Simulation summary

SrCaSe2 in P4/nmm, F on Se's site, site 2c at 0.25 0.25 0.38, in the growth that favours it most
functional: r2SCAN+rVV10 with HSE06 band edges
remark: further charges may be stable
formation energy at the VBM for charge state +1: -1.48 eV
formation energy at the VBM for charge state -1: 4.73 eV

BaMg2Pt in Cmcm, (001) surface, ending in Mg over BaPt
functional: r2SCAN meta-GGA
work function φ: 3.17 eV

lanthanum silver oxide La3AgO6 in P2/m, Ag_i
functional: r2SCAN with HSE06 band edges
remark: further charges may be stable
(3+/2+) thermodynamic transition level above the valence band edge: 0.80 eV
(3+/2+) thermodynamic transition level below the conduction band edge: 1.67 eV
(2+/+) thermodynamic transition level above the valence band edge: 1.23 eV
(2+/+) thermodynamic transition level below the conduction band edge: 1.23 eV
(+/0) thermodynamic transition level above the valence band edge: 1.57 eV
(+/0) thermodynamic transition level below the conduction band edge: 0.90 eV

Mn3Ni intermetallic in P63/mmc, (0001) facet, Mn3Ni termination above Mn3Ni
functional: r2SCAN meta-GGA
displacement of surface manganese atoms away from the middle of the slab: 0.03 Å
displacement of surface nickel atoms away from the middle of the slab: -0.12 Å

cubic perovskite CsCaF3 in Pm-3m, S on F's site
functional: r2SCAN with HSE06 band edges
remark: further charges may be stable
(3+/2+) thermodynamic transition level above the valence band edge: 1.80 eV
(3+/2+) thermodynamic transition level below the conduction band edge: 7.44 eV
(2+/+) thermodynamic transition level above the valence band edge: 2.49 eV
(2+/+) thermodynamic transition level below the conduction band edge: 6.75 eV
(+/0) thermodynamic transition level above the valence band edge: 3.25 eV
(+/0) thermodynamic transition level below the conduction band edge: 5.99 eV

BN in F-43m, Mg on B's site next to a vacancy of B
functional: HSE06 hybrid DFT
remark: Mg_B–v_B(+1) can rearrange into a lower defect; the host may rearrange around Mg_B–v_B(+1); Mg_B–v_B can rearrange into a lower defect
complex binding energy (p-type limit, EF = Ev, positive if bound): 1.09 eV

quartz (SiO2) in P3221, F_i–B_Si
functional: HSE06 hybrid DFT
remark: B_Si–F_i(-2) is lower with its parts further apart; B_Si–F_i can rearrange into a lower defect
spin magnetic moment in the -2 charge state: 0 μ_B

chalcopyrite ZnGeAs2
functional: r2SCAN meta-GGA
energy above hull (E_hull): 0.0 meV/atom
atomization energy per atom: 3.00 eV atom⁻¹
crystallographic density Dx: 5.30 g/cm³
experiment: density = 5.32 g/cm³ (chalcopyrite)

Sc2(CN2)3 in R-3c, Va_N
functional: r2SCAN with HSE06 band edges
remark: further charges may be stable
number of unpaired electrons in the +1 charge state: 0.00
number of unpaired electrons in the 0 charge state: 1
number of unpaired electrons in the -1 charge state: 2

hafnium zirconium platinum antimonide Hf2ZrPt4Sb4 in I-42m, Va_Pt
functional: r2SCAN with HSE06 band edges
(0/-) thermodynamic transition level above the valence band edge: 1.31 eV
(0/-) thermodynamic transition level below the conduction band edge: 0.15 eV

Rb2VO(P2O7) in P212121, (110) surface, ending in O over RbO
functional: r2SCAN+U
calculated surface gap: 1.25 eV

double perovskite Ba2ScNbO6(111) surface, a half layer of Sc termination above BaO3, from the bulk band edges
functional: r2SCAN meta-GGA
electron affinity χ: 0.35 eV

strontium bismuth oxide Sr2Bi2O7 in Imma, Sn_Bi, 4d position, fractional coordinates 0.25, 0.25, 0.75
functional: r2SCAN with HSE06 band edges
number of unpaired electrons in the +1 charge state: 0.00
number of unpaired electrons in the 0 charge state: 1
number of unpaired electrons in the -1 charge state: 0.00

Ba2LaSbO6 in R-3, Va_O, in the growth regime where the defect forms most readily
functional: r2SCAN with HSE06 band edges
remark: further charges may be stable
formation energy (EF = Eg/2): 1.49 eV

BiMoO4F(20-1) surface in C2/m, O termination above Bi, from the bulk band edges
functional: r2SCAN meta-GGA
electron affinity χ: 3.38 eV

Cu3PSe2S2(100) surface in Pmn21, CuPSe2 termination above S
functional: r2SCAN meta-GGA
work function φ: 5.57 eV

gadolinium telluride GdTe in Fm-3m
functional: r2SCAN+rVV10
average volume per atom: 29.7 Å^3/atom

Rb2In2(Te4O10)(TeO3)2 in P-1, O_i
functional: r2SCAN with HSE06 band edges
remark: further charges may be stable
number of unpaired electrons in the +2 charge state: 2
number of unpaired electrons in the 0 charge state: 0.00
number of unpaired electrons in the -1 charge state: 1
number of unpaired electrons in the -2 charge state: 0.00

CsSbF4 in Pbam, small hole polaron
functional: r2SCAN meta-GGA
trapping energy: 1.67 eV
height of the level above the top of the valence band: 3.46 eV
lattice distortion energy: 1.79 eV
hopping barrier: 0.61 eV

Cs4TlSbCl12 in I41/amd, (112) surface, ending in Cs2Cl6 over TlSb, from the bulk band edges
functional: HSE06 hybrid DFT
ionization potential (IP): 6.99 eV

Zn2OS in I-42d, Zn vacancy
functional: r2SCAN with HSE06 band edges
remark: further charges may be stable
(4+/2+) thermodynamic transition level above the valence band edge: 0.42 eV
(4+/2+) thermodynamic transition level below the conduction band edge: 2.14 eV
(2+/0) thermodynamic transition level above the valence band edge: 0.72 eV
(2+/0) thermodynamic transition level below the conduction band edge: 1.83 eV
(0/2-) thermodynamic transition level above the valence band edge: 1.44 eV
(0/2-) thermodynamic transition level below the conduction band edge: 1.11 eV

ordered Sr0.25Ca0.75Te in Cmmm, F_Te, Wyckoff site 4h, x = 0.26, y = 0, z = 0.5
functional: r2SCAN+rVV10 with HSE06 band edges
(+/0) thermodynamic transition level above the valence band edge: 2.27 eV
(+/0) thermodynamic transition level below the conduction band edge: 0.04 eV

Ir3Sn7 intermetallic in Im-3m, (100) facet, IrSn2 (out of IrSn4) termination above Ir4Sn4
functional: r2SCAN meta-GGA
work function φ: 4.30 eV

thallium praseodymium molybdenum oxide TlPrMo2O8 in P4/nnc, (112) facet, O termination above O and O, from the bulk band edges
functional: r2SCAN meta-GGA
remark: 4f levels left out
ionization potential (IP): 7.16 eV

lithium manganese vanadium fluoride LiMnVF6 in P42nm, (100) facet, 3 F termination above LiMnV
functional: r2SCAN+U
position of filled surface states above the valence band edge: 0.10 eV
average surface stress (fxx + fyy)/2 (positive in tension): 0.1 N/m

Cu2CdGeTe3S in Cm, F_Te, lattice site 2a (0.63 0 0.19), growth environment most favourable for its incorporation
functional: r2SCAN+rVV10 with HSE06 band edges
formation energy (EF = Eg/2): 1.51 eV

lithium gold fluoride LiAuF4 in C2/c, S_F, at (0.11, 0.1, 0.68), Wyckoff 8f, defect E_form minimized over allowed chemical potentials
functional: r2SCAN with HSE06 band edges
formation energy at the VBM for charge state +3: 2.60 eV
formation energy at the VBM for charge state +2: 2.34 eV
formation energy at the VBM for charge state +1: 3.42 eV
formation energy at the VBM for charge state 0: 5.27 eV
formation energy at the VBM for charge state -1: 8.39 eV

TlTaS3 in Pnma, Tl vacancy, in the growth that favours it most
functional: r2SCAN with HSE06 band edges
remark: further charges may be stable
formation energy at the VBM for charge state 0: 0.90 eV
formation energy at the VBM for charge state -1: 0.91 eV

LiSr2(CN2)Br3 in Fd-3m, Br_i, in the growth regime where the defect forms most readily
functional: r2SCAN with HSE06 band edges
formation energy at the VBM for charge state +1: 3.06 eV
formation energy at the VBM for charge state 0: 4.28 eV
formation energy at the VBM for charge state -1: 5.50 eV

gamma-brass Co2Zn11, neutral Va_Zn, Zn-rich growth conditions, 8c site at fractional coordinates (0.4, 0.4, 0.4)
functional: r2SCAN meta-GGA
defect formation energy (no ionic relaxation): 0.93 eV
change in net magnetisation: 1.4 μ_B

2H-SnS2, Sb_Sn
functional: r2SCAN+rVV10 with HSE06 band edges
(+/0) thermodynamic transition level above the valence band edge: 1.53 eV
(+/0) thermodynamic transition level below the conduction band edge: 0.79 eV
(0/-) thermodynamic transition level above the valence band edge: 1.74 eV
(0/-) thermodynamic transition level below the conduction band edge: 0.58 eV

ZnAlPSe in R3m, self-trapped hole
functional: r2SCAN meta-GGA
remark: no self-trapped carrier was found
trapping energy: 0.00 eV